First-principles data

compound & symmetry & theory & result \\
\hline
tetragonal ordered Ge₀.₂Si₀.₈C & I4̄, no. 82 & GFN1-xTB (tight binding) & m_h* (harmonic average over directions) 0.701 m_0 \\
cubic N1 Ru3 Zn1 & Pm3̄m, no. 221 & PBE & D(E) averaged from about 0.2 eV below to about 0.2 eV above E_F 0.951 states/eV per atom \\
monoclinic Cr1 Cu2 O4 & C2/c, no. 15 & MACE-MPA-0 (machine-learned potential) & volume 10.4 Å3/atom \\
matlockite-type SrFCl & - & r2SCAN & CBM effective mass 0.55 m_0 \\